Computed values

Crystal, System, Functional, Length of the longest Ta-Br bond within the adsorbed species [Å]
TaBr5 adsorbed on Al-terminated Al3Ta(110) precovered with 5.0 C2H5 per nm², 1.4 nm² cell, rev-vdW-DF2, 2.49